Computed values

When ScMgAg2Au3 (space group C2) is calculated with MACE-MPA-0 (machine-learned potential) (remark: without LO-TO splitting), the top zone-centre optical mode is 281 1/cm.
When orthorhombic potassium metaniobate (+3% shear strain between [001] and [100]) is calculated with HSE06 hybrid DFT, the mean distance to the closest neighbouring atom is 2.045 angstrom, the d_min(Nb–first shell) is 1.855 angstrom and the d_max from Nb to its first coordination shell is 2.205 angstrom.